{"formula": "SiO2(101) (α-cristobalite, 4.9 single silanols/nm²)", "case": "band of the symmetric C-H stretch of CH3 bonded to C (3 modes per cell) at the reacting site after the step O-HfCl3* + tBuOH → O-HfCl2(OtBu)* + HCl (earlier: HfCl4 binds at O-H and loses Cl as HCl), 1.6 nm² cell", "xc": "r2SCAN+rVV10", "remark": "the product may have lower forms", "mean length of the stretching bonds [Å]": 1.094, "Cartesian force constant between the bond's two atoms (along the bond) [eV/Å²]": 29.7}